Simulation summary

## Mg3Mn3O4(BO3)2 in P1
r2SCAN+U results
elastic stiffness C45: 1.2 GPa
elastic stiffness C46: 3.0 GPa
elastic stiffness C56: 9.3 GPa

## C16H20CoN14S2 in P-1
r2SCAN+rVV10 results
elastic stiffness C44: 11.1 GPa
elastic stiffness C55: 11.0 GPa
elastic stiffness C66: 7.6 GPa
elastic stiffness C14: 0.9 GPa
elastic stiffness C15: 2.0 GPa
elastic stiffness C16: -3.0 GPa

## C14H4N4F6 in P-1
r2SCAN+rVV10 results
elastic stiffness C44: 3.3 GPa
elastic stiffness C55: 8.5 GPa
elastic stiffness C66: 5.7 GPa
elastic stiffness C14: -0.1 GPa
elastic stiffness C15: -1.2 GPa
elastic stiffness C16: 0.5 GPa

## HgCdGeSe4 in I-4
r2SCAN+rVV10 results
elastic stiffness C16: -3.6 GPa

## nickel zinc boride (Ni3Zn2B) in C2/m
r²SCAN results
elastic stiffness C44: 83.4 GPa
elastic stiffness C55: 77.8 GPa
elastic stiffness C66: 75.2 GPa
elastic stiffness C15: 6.6 GPa
elastic stiffness C25: -22.1 GPa
elastic stiffness C35: 14.5 GPa

## CsErSiS4 in P2_12_12_1
r2SCAN+rVV10 results
elastic stiffness C44: 12.0 GPa
elastic stiffness C55: 6.7 GPa
elastic stiffness C66: 17.7 GPa

## CrMo2Te2Se4 in Pc
r2SCAN+rVV10 results
elastic stiffness C46: -2.0 GPa

## yttrium nickel germanide (Y3NiGe3) in C2/m
r²SCAN results
elastic stiffness C44: 71.4 GPa
elastic stiffness C55: 49.0 GPa
elastic stiffness C66: 63.7 GPa
elastic stiffness C15: -5.7 GPa
elastic stiffness C25: 4.7 GPa
elastic stiffness C35: 0.1 GPa